When ZrTiSe4 (space group P-4m2) (at 2 GPa) is calculated with PBE+D3(BJ) (remark: doubtful), the density of states within about 0.2 eV of the Fermi energy is 0.113 states/eV per atom.
We ran hybrid DFT (HSE06) on Sc2YLaO6 (space group P-3m1, trigonal) and found that its calculated Eg is 4.92 eV.